Computed values

Li₃SbSe₃ in Pna2₁ / r2SCAN+rVV10 / total magnetic moment per atom 0.00 μB per atom
SbSc in F-43m / HSE06+D3 / total magnetic moment per atom 0.00 μB per atom
CaFS₂Sb in Pca2₁ / r2SCAN+rVV10 / incompressibility 32 GPa
hexagonal NV₂ / phonons alone in r2SCAN, at 300 K / electron MFP at 300 K (r²SCAN, incl. SOC correction if any) 3.7 nm / ρph(300 K) from r2SCAN with any SOC correction 37.14 μΩ·cm